First-principles data

Within rev-vdW-DF2, the band of the O-H stretch of weakly hydrogen-bonded OH bonded to Si (the lower in wavenumber of 2 such; 2 modes per cell) at the reacting site before the step O-H* + Mo(NMe2)4 → O-Mo(NMe2)3* + HNMe2 on α-cristobalite SiO2(101) with 4.9 single silanols per nm² (1.6 nm² cell) (remark: not checked against measurements) is found to have an out-of-plane IR intensity per cell of 33 km/mol.